DFT results

InGaZnO$_{4}$ (amorphous, quench rate = 270 K/ps), O atom (bonded to 2 Ga and 2 Zn; 2.94 Å from the defect) at interstitial H (charge -1; as a hydroxyl; nearest metals Ga at 2.3 Å, Ga at 2.3 Å, Zn at 2.4 Å, Zn at 2.5 Å and In at 3.2 Å) / HSE06 on r2SCAN geometries (remark: such values missed their lab check; a learned potential made the glass; metals trap two of the electrons, and in HSE06 such forms are almost never as stable as charge +1; includes a lasting rearrangement of the glass) / quadrupole coupling C_Q of ¹⁷O -3.67 MHz
gaseous Ga(allyl)2⁻, singlet, anion of: bis(allyl)gallium / ωB97X-D3(BJ) / Hirshfeld charge on the Ga atom -0.06 e / Hirshfeld charge on each allyl ligand -0.47 e
Si$_{2}$ON$_{2}$ [Cmc2$_{1}$, #36], Pt in an interstitial position / r2SCAN with HSE06 band edges (remark: a lower state may be missing; a further charge may be stable) / highest stable charge 2 e
amorphous phase of In-Ga-Zn-O with 1:3:2 cation stoichiometry, Ga atom (neighbours O at 1.82, 1.85, 1.86 and 1.91 Å; nearest metal Zn at 3.13 Å; 4.74 Å from the defect) at an O vacancy holding one H (charge 0; as H on metal; the missing O was bonded to 2 In and 1 Ga; nearest metals In at 1.7 Å, In at 2.0 Å, Ga at 2.2 Å, Zn at 3.4 Å and Zn at 3.5 Å) / LAK on r2SCAN geometries (remark: not checked against measurements; a learned potential made the glass; the isotropic part lacks core polarization; this form is never the stable one in HSE06) / isotropic ⁶⁹Ga hyperfine coupling 46.8 MHz / principal ⁶⁹Ga hyperfine value (smallest in size) 44.9 MHz / principal ⁶⁹Ga hyperfine value (middle in size) 45.1 MHz / principal ⁶⁹Ga hyperfine value (largest in size) 50.5 MHz
Ru [P6$_{3}$/mmc, #194], calcium on a ruthenium site at an I2-type (0001) stacking fault / RPBE on r2SCAN geometries (remark: not checked against measurements; the reference site may not be converged) / segregation energy (on the site nearest the fault plane, negative if bound) -0.945 eV
SrHg$_{2}$ [Imma, #74], r2SCAN structure, axes a < b < c / r2SCAN with spin–orbit coupling + Boltzmann transport with a constant mean free path (remark: not checked against measurements) / transverse orbital magnetoresistance Δρ/ρ (averaged over three axes, with field times mean free path at 100 T nm) 2.4 % / transverse orbital magnetoresistance Δρ/ρ (averaged over three axes, with field times mean free path at 1000 T nm) 56 % / longitudinal orbital magnetoresistance Δρ/ρ (averaged over three axes, with field times mean free path at 100 T nm) 0.88 % / longitudinal orbital magnetoresistance Δρ/ρ (averaged over three axes, with field times mean free path at 1000 T nm) 19 %
α-Al2O3 [R-3c], N on O's site next to N on O's site, charge -1, spin 1/2, about C1 symmetry, nucleus: Al with 2 N at 1.84 to 1.99 Å and 4 O at 1.87 to 2.09 Å, 1.99 Å from the atom with the most spin / r2SCAN on HSE06 geometries / net spin on the atom (in its Voronoi cell) 0.000 electrons
the reaction Si2* → 2 Si* on Al/Co-terminated CoAl(110) / optB88-vdW//rev-vdW-DF2 (remark: the same calculation in rev-vdW-DF2 missed its lab check) / activation barrier from the adsorbed reactant 0.44 eV